First-principles data

We ran r2SCAN meta-GGA on potassium incorporated on the zinc sublattice in cubic Zn4SeS3 (space group P-43m) (ordered alloy) and found that its closest potassium–sulfur distance, charge state 0 is 2.80 Å and its potassium displacement from the lattice site in the 0 charge state is 0.33 Å.
We ran r2SCAN meta-GGA on K on Zn's site in zinc-blende ZnS (space group F-43m) and found that its closest potassium–sulfur distance, charge state +1 is 2.88 Å, its potassium displacement from the lattice site in the +1 charge state is 1.10 Å, its closest potassium–sulfur distance, charge state 0 is 2.70 Å and its potassium displacement from the lattice site in the 0 charge state is 0.90 Å.